Computed values

crystal  system  functional  remark  result
t-HfO2 (100) slab in vacuum (P42/nmc, 8 cation layers)  3.6 × 3.6 × 5.2 Å cell setting, +1.5% equibiaxial strain, adsorbate-free  r2SCAN+rVV10  not checked against measurements; the film left that phase as it relaxed, and what it became depends on the search  eff. coordination no., cation layer 1 from the surface, avg. of both faces 5.5; eff. coordination no., cation layer 2 from the surface, avg. of both faces 6.4; eff. coordination no., cation layer 3 from the surface, avg. of both faces 6.2; eff. coordination no., cation layer 4 from the surface, avg. of both faces 6.3
unsupported 8-cation-layer (101) slab cleaved from ferroelectric o-ZrO2 (Pca21)  polar direction c, strained +3% along both in-plane directions, no surface passivation  r2SCAN+rVV10  not checked against measurements; it may have no barrier to the lower form; only metastable  effective coordination number CN_eff for cation plane 1, starting from the surface with positive polarization charge 4.7; effective coordination number CN_eff for cation plane 2, starting from the surface with positive polarization charge 6.3; effective coordination number CN_eff for cation plane 3, starting from the surface with positive polarization charge 6.3; effective coordination number CN_eff for cation plane 4, starting from the surface with positive polarization charge 6.0; effective coordination number CN_eff for cation plane 5, starting from the surface with positive polarization charge 6.6; effective coordination number CN_eff for cation plane 6, starting from the surface with positive polarization charge 6.6
unsupported 8-cation-layer Hf0.5Zr0.5O2 (011) slab cleaved from the monoclinic P21/c phase  alternately stacked hafnium and zirconium planes, uncoated  r2SCAN+rVV10  not checked against measurements  eff. coordination no., cation layer 1 from the surface, avg. of both faces 5.25; eff. coordination no., cation layer 2 from the surface, avg. of both faces 6.45; eff. coordination no., cation layer 3 from the surface, avg. of both faces 6.8; eff. coordination no., cation layer 4 from the surface, avg. of both faces 6.8